DFT results

## GaN, vacancy–O defect pair (v_Ga–O_N), net spin 2 μB at charge 0 and 1 μB at charge -1
DD-r2SCAN results
remark: the spin is unsure; such values missed their lab check
luminescence band width at 0 K for capture of an electron by the defect with charge 0: 0.40 eV

## rutile GeO2 (P42/mnm), Rh on Ge's site, net spin 1 μB at charge 0 and 0 μB at charge -1
DD-r2SCAN results
remark: such values missed their lab check
luminescence band width at 0 K for capture of an electron by the defect with charge 0: 0.59 eV
emission FWHM at 0 K for hole capture in charge state -1: 0.58 eV

## AlN, vacancy–Sc defect pair (v_Al–Sc_Al), net spin 3 μB at charge 0 and 2 μB at charge -1
HSE06 results
remark: the spin is unsure; such values missed their lab check
luminescence band width at 0 K for capture of an electron by the defect with charge 0: 0.46 eV
emission FWHM at 0 K for hole capture in charge state -1: 0.43 eV

## beta-Ga₂O₃, Na atom occupying a Ga lattice site (Na_Ga), on the Ga site with 6 O neighbours at a mean 2.00 Å, net spin 1 μB at charge -1 and 0 μB at charge -2
HISS results
remark: such values missed their lab check
luminescence band width at 0 K for capture of an electron by the defect with charge -1: 0.59 eV

## bixbyite Y<sub>2</sub>O<sub>3</sub>, manganese replacing yttrium, Y site with 6 O ligands, mean bond length 2.28 Å, net spin moment 4 μB when the charge is 0 and 5 μB when it is -1
DD-r2SCAN results
remark: such values missed their lab check
luminescence band width at 0 K for capture of an electron by the defect with charge 0: 0.71 eV

## 4H-CSi, vacancy–Ga defect pair (v_Si–Ga_Si), on the hexagonal site of Si and the quasi-cubic site of Si, net spin 3 μB at charge -2 and 2 μB at charge -3
HSE06 results
remark: the spin is unsure; the pair isn't bound at some charges; such values missed their lab check
emission FWHM at 0 K for hole capture in charge state -3: 0.38 eV

## Si, O–Pt defect pair (Oᵢ–Pt_Si), net spin 0 μB at charge 0 and 1 μB at charge -1
HISS results
remark: such values missed their lab check
luminescence band width at 0 K for capture of an electron by the defect with charge 0: 0.12 eV
emission FWHM at 0 K for hole capture in charge state -1: 0.12 eV

## rutile TiO2 (P42/mnm), Mg on Ti's site, net spin 0 μB at charge 0 and 1 μB at charge -1, in a metastable form at charge -1
HISS results
remark: the same atoms are lower as another defect; one charge is never the lowest (negative U); depends on the cell's size; the host also self-traps holes; such values missed their lab check
emission FWHM at 0 K for hole capture in charge state -1: 0.63 eV

## bixbyite In₂O₃, Se atom occupying an O lattice site (Se_O), net spin 1 μB at charge +5 and 0 μB at charge +4
HSE06 results
remark: it has rearranged away from the named sites; one charge is never the lowest (negative U); an unsure charge correction; such values missed their lab check
luminescence band width at 0 K for capture of an electron by the defect with charge +5: 0.43 eV

## monoclinic HfO2 (P21/c), Mg on Hf's site next to a vacancy of O, on the O site with 4 Hf neighbours at a mean 2.20 Å, net spin 1 μB at charge -1 and 0 μB at charge -2, in a metastable form at charge -1
r²SCAN results
remark: the host also self-traps holes; such values missed their lab check
emission FWHM at 0 K for hole capture in charge state -2: 0.48 eV

## C (No. 227), B-vacancy complex (v_C–B_C), net spin 1 μB at charge -2 and 0 μB at charge -3
HSE06 results
remark: the pair isn't bound at some charges; an unsure charge correction; such values missed their lab check
emission FWHM at 0 K for hole capture in charge state -3: 0.26 eV

## hexagonal La₂O₃, Cr atom occupying a La lattice site (Cr_La), net spin 0 μB at charge +3 and 1 μB at charge +2
DD-r2SCAN results
remark: such values missed their lab check
luminescence band width at 0 K for capture of an electron by the defect with charge +3: 0.49 eV